[vdW-DF-cx] platinum disulfide (space group P-3m1): calculated electronic band gap = 0.00 eV; vs measured: band gap = 0.95 eV
[MS2] TlAu3O2 (space group P-3m1): calculated electronic band gap = 0.68 eV
[r2SCAN+rVV10] titanium dichloride (space group Fm-3m): magnetic moment = 0.67 Bohr magnetons per atom
[GGA-PBE] ScPb2TaO6 (space group Amm2), +3% equibiaxial strain in (100): lattice parameter a = 8.021 Å, b-axis length = 6.025 Å, unit-cell edge length c = 6.129 Å, crystallographic density Dx = 8.257 g/cm3, average nearest-neighbour interatomic distance = 2.052 Å, smallest first-neighbour distance of scandium = 2.053 Å